Simulation summary

| Crystal | Case | Functional | Remark | Log10 of the zero-point-corrected reverse rate per second (at 125 °C) | Log10 of the zero-point-corrected reverse rate per second (at 400 °C) |
|---|---|---|---|---|---|
| oxygen vacancy near the GeO2/Ge(001) interface | 1.9 Å into the amorphous GeO2 from interface 1, total charge 0, reaction: Ge-Ge + H2O → Ge-OH + H-Ge | r2SCAN+rVV10 + transition-state theory with a kT/h prefactor | one path at one site in one model; may include a change elsewhere in the stack; the products have a lower arrangement; not checked against measurements | 0.0 | 5.5 |
| silicon dangling bond back-bonded to three carbon atoms near the interface of SiO2 with the (1-100) face of 4H-SiC | 0.2 Å into the 4H-SiC from interface 1, total charge 0, reaction: Si• + H2O → Si-OH + H | HSE06 + transition-state theory with a kT/h prefactor | one path at one site in one model; the products have a lower arrangement; not checked against measurements | 4.9 | 8.4 |